{"compound": "wurtzite-structure AlN with an overall cation-site In fraction of 8.33% and the dopants filling adjacent cation layers along c in turn", "system": "no external stress, supercell composition Al₄₄In₄N₄₈", "method": "DFT-LDA", "clamped static relative permittivity perpendicular to the c axis": 8.40, "ε_33^S (static)": 9.77}
{"compound": "reaction AlH2* + CuCl* → AlH2Cl* + Cu* on Cu(111)", "method": "rev-vdW-DF2", "remark": "this method missed its lab check; the saddle is only one stage's, and another may be higher; a lower minimum lies just before the saddle; DFT didn't follow the whole path; the top lies below the separated reactants or products", "activation barrier from reactants adsorbed at infinite separation [eV]": -0.11}
{"compound": "reaction of SnCl₄ with N₂H₄ to form Sn(NH₂NH)Cl₃ and HCl in the gas phase", "method": "PBE0-D3(BJ)//ωB97X-D3(BJ)", "ΔH of reaction at 298 K [kJ/mol]": 65.7}
{"compound": "wet-etch step in which HF in water breaks the Ge-Si bond of the SiGe cluster model GeH(GeH₃)₂-SiH₃", "system": "direct mechanism with no adduct intermediate, 3 additional explicit waters, etchant concentration 1 mol/L", "method": "LC-ωPBE-D3(BJ)/SMD//B3LYP-D4", "remark": "this method missed its lab check; ωB97M-V's barriers for Ge and SiGe are far above those from measured etch rates", "largest free energy barrier at 25 °C measured from the reactants or any preceding minimum [kJ/mol]": 201.0, "decadic logarithm of the Eyring–Polanyi rate per bond in s⁻¹ at 25 °C with etchant at 1 mol dm⁻³": -22.4}
{"compound": "Cu₉S₅", "space_group": "R-3m, No. 166", "system": "r²SCAN geometry", "method": "r²SCAN + Boltzmann transport with a constant mean free path", "remark": "this method missed its lab check; so anisotropic that a polycrystal's value can lie far from the mean", "apparent charge-carrier density from the modulus of the mean Hall constant at 295 K [×10²² cm⁻³]": 0.511, "Hall mobility per nanometre of carrier mean free path (T = 295 K) [cm²/Vs]": 4.00}
{"compound": "amorphous HfO₂ surface with an OH density of 6.7 nm⁻²", "system": "reaction O-H* + HfCl4 → O-HfCl3* + HCl at a full inhibitor layer of 2,2,6,6-tetramethyl-3,5-heptanedione (enol) (bound by Hthd + OH* → C11H19O2* + H2O; 1.7 per nm²), simulation cell cross-section 1.19 nm²", "method": "HSE06-D3(BJ)//r²SCAN+rVV10", "remark": "not checked against measurements; a surface atom is drawn up, over an unknown barrier; an unconfirmed saddle; one patch of a glass that a learned potential made", "ΔE_TS (vs. separated reactants) [eV]": 0.43, "E_a from the adsorbed state [eV]": 1.03, "ΔE‡ shift of the TS level by the inhibitor (inhibited − uninhibited, best site on each) [eV]": 2.20}
{"compound": "distorted cubic TaN(100) without adsorbates", "system": "C atom (bonded to 3 H and Si; one of 3 alike) of intact adsorbed SiMe3(NMe2), surface concentration Γ = 0.65 nm⁻²", "method": "r²SCAN ΔSCF on r²SCAN+rVV10 geometries", "remark": "not checked against measurements; the thin slab distorts; the surface is metastable, as it has a lower form; the slab is probably too thin, so it may be 0.4 eV off; at best metastable, as a reacted form is lower; the hole is probably overscreened in this small cell", "C 1s binding energy plus the adsorbate-free surface's work function, minus the 1s binding energy of C bonded to 3 H and one Si in gas-phase Me3SiNMe2 [eV]": -0.91, "core-hole screening contribution to the C 1s BE shift with respect to C bonded to 3 H and one Si in the free Me3SiNMe2 molecule, with the pre-adsorption work function added [eV]": -2.31}
{"compound": "a-InGaZnO (In:Ga:Zn = 3:1:2)", "system": "In atom (bonded to 6 O at 2.12 to 2.30 Å), quenched structure 4, no defects", "method": "LAK on r²SCAN geometries", "remark": "such values missed their lab check, which had only other elements; a learned potential made the glass", "C_Q (e²qQ/h) of ¹¹⁵In [MHz]": -75}
{"compound": "the second intermediate in the aqueous cleavage of the Si-N bond of Si(NH2)3-NHSi(NH2)3 (a cluster model of silicon nitride) by HF with H3O⁺", "system": "3 further explicit waters, etchant at 1 mol/L, its parts already together, associative path; at this point: adduct", "method": "B3LYP-D4/C-PCM", "Si–N_LG distance (LG: leaving group) [Å]": 1.723, "d(Si–F) of the new bond [Å]": 1.648, "angle of the new bond relative to the bond to the leaving group [degrees]": 116}
{"compound": "crystalline GaF₃", "space_group": "R-3c", "system": "etch reaction GaF3(s) + 2 HCl(g) → GaFCl2(g) + 2 HF(g)", "method": "ωB97M-V//r²SCAN+rVV10", "remark": "only r2SCAN+rVV10 has a lab check's verdict", "energy of the overall reaction per atom removed [eV]": 1.93}
{"compound": "gaseous CO2", "system": "name: carbon dioxide", "method": "r²SCAN-D4//ωB97X-D3(BJ)", "adiabatic ionization energy [eV]": 13.55}
{"compound": "Hf₀.₅Zr₀.₅O₂:(Ga,Ta) in the polar Pca2₁ phase, on 12.5% and 12.5% of cation sites respectively", "system": "no applied stress, one SQS realization with cell contents Hf₁₂Zr₁₂Ga₄Ta₄O₆₄", "method": "DFT-LDA", "remark": "not checked against measurements; uncertain, as one strain is very soft", "polycrystalline bulk modulus in the Hill approximation [GPa]": 198, "Hill shear modulus, G_H [GPa]": 99}
{"compound": "Heusler Cu2ZrAl", "space_group": "Fm-3m", "system": "averaged over orientations, single crystal with fully diffuse surfaces", "method": "r²SCAN + a Boltzmann size-effect model", "remark": "not checked against measurements; its bulk resistivity comes from a calculation that missed its lab check", "ρ_film (5 nm, 295 K) [μΩ cm]": 28.9, "ρ_film (10 nm, 295 K) [μΩ cm]": 22.8, "ρ_film (20 nm, 295 K) [μΩ cm]": 19.6, "ρ_film (50 nm, 295 K) [μΩ cm]": 17.9}
{"compound": "substrate-free Hf₀.₅Zr₀.₅O₂ film with a thickness of 6 cation layers, cut parallel to the (001) plane of the polar Pca21 crystal", "system": "polar axis: c, cation order: alternating Hf/Zr planes, H₂O uptake per face: 3 per 26 Å² cell, face labels: by as-cut polarization", "method": "r²SCAN+rVV10", "remark": "not checked against measurements; the film left that phase as it relaxed, and what it became depends on the search", "average net cation charge from Bader analysis in cation layer 1, counted from the face with positive bound charge [e]": 2.71, "average net cation charge from Bader analysis in cation layer 2, counted from the face with positive bound charge [e]": 2.67, "average net cation charge from Bader analysis in cation layer 3, counted from the face with positive bound charge [e]": 2.67, "average net cation charge from Bader analysis in cation layer 4, counted from the face with positive bound charge [e]": 2.68, "average net cation charge from Bader analysis in cation layer 5, counted from the face with positive bound charge [e]": 2.66, "average net cation charge from Bader analysis in cation layer 6, counted from the face with positive bound charge [e]": 2.71}
{"compound": "otherwise H-covered Si(111)", "system": "reaction SiH3CH3(g) → SiH3* + CH3* (dissociative adsorption) at two neighbouring top atoms (bare Si and bare Si), 1.15 nm² cell", "method": "HSE06-D3(BJ)//r²SCAN+rVV10", "remark": "r2SCAN+rVV10 missed its lab check on barriers", "activation barrier from the adsorbed state [eV]": 0.90, "relative energy of the transition state (zero = separated reactants) [eV]": 0.48, "reverse barrier height E_b,rev [eV]": 3.19, "overall energy barrier (largest rise from any state to a later one) [eV]": 0.90}
{"compound": "vacant N site near the interface between a monolayer of MoS₂ and its h-BN overlayer", "system": "1.8 Å into the h-BN from interface 1, total charge +1, reaction: the N vacancy + H2 → 2 H on its cations", "method": "r²SCAN+rVV10 + harmonic transition-state theory", "remark": "one path at one site in one model; may include a change elsewhere in the stack; only H's modes are counted; no tunnelling; not checked against measurements", "KIE (k_H/k_D) of the forward reaction at 125 °C": 1.4, "KIE (k_H/k_D) of the forward reaction at 400 °C": 1.6, "deuterium kinetic isotope effect (k_H/k_D) for the backward reaction at 125 °C": 1.7, "deuterium kinetic isotope effect (k_H/k_D) for the backward reaction at 400 °C": 1.5}